monoclinic Mg2Ga2O3 [#6] | r²SCAN | ΔHf: -2.15 eV atom⁻¹
orthorhombic MnFe4Ga [#65] | PBEsol | ΔHf: -0.02 eV atom⁻¹
Cs4TiF10 [C2] | r²SCAN | ΔHf: -2.88 eV atom⁻¹
monoclinic In2AlTe3 [#12] | r²SCAN+rVV10 | ΔHf: -0.42 eV atom⁻¹